Computed values

crystal, space group, method, result
monoclinic Li3Co3MnO8 (lithium cobalt manganese oxide), "C2/m, no. 12", r2SCAN+U, ⟨V_Bader⟩(Li) 2.9 Å^3; ⟨V_Bader⟩(Co) 7.1 Å^3; ⟨V_Bader⟩(Mn) 6.6 Å^3; ⟨V_Bader⟩(O) 11.6 Å^3
orthorhombic Sc2RhPtAl4 intermetallic, "Amm2, no. 38", r²SCAN, ⟨V_Bader⟩(Sc) 11.6 Å^3; ⟨V_Bader⟩(Rh) 33.0 Å^3; ⟨V_Bader⟩(Pt) 35.0 Å^3; ⟨V_Bader⟩(Al) 11.6 Å^3